Simulation summary

[RPBE//r²SCAN+rVV10] clean strained-Si (001) surface (2×1, +3.0% in-plane strain), reaction Ge2H6(g) → GeH3* + GeH3* (dissociative adsorption; the two halves go to facing atoms of two dimer rows) at whichever two nearby dimer atoms give the lowest path (bare Si and bare Si), A = 2.51 nm² per surface cell (remark: not checked against measurements): E_ads of the unreacted molecule (negative = bound) = 0.07 eV, reaction energy relative to the separated reactants, product at the best site found = -1.80 eV